Computed values

Ir4P3N5 (space group P1) by HSE => average P nearest-neighbor distance 1.647 Å
Ba2CPNBr2 (space group Cm) by r²SCAN (remark: doubtful) => average P nearest-neighbor distance 1.674 Å
Na4C4P3N (space group Fmm2) by r²SCAN => average P nearest-neighbor distance 1.578 Å
Fr8Hg2As3P (space group Pm) by HSE => average P nearest-neighbor distance 2.400 Å, average As nearest-neighbor distance 2.501 Å